beta-gallium(II) sulfide / r2SCAN+D3 / computed excess of a free layer's least direct gap over its band gap: 0.45 eV / depth of a free layer's highest filled level below the vacuum's: 6.47 eV / step in the vacuum level across a free layer: 0.00 eV / computed excess of a free layer's band gap over the crystal's: 0.92 eV / net moment of a free layer: 0 μB per nm²
As2 S2 Se1 in P2₁/c / r2SCAN+D4 / computed excess of a free layer's least direct gap over its band gap: 0.03 eV / depth of a free layer's highest filled level below the vacuum's: 5.87 eV / step in the vacuum level across a free layer: 0.00 eV / computed excess of a free layer's band gap over the crystal's: 1.05 eV / net moment of a free layer: 0 μB per nm²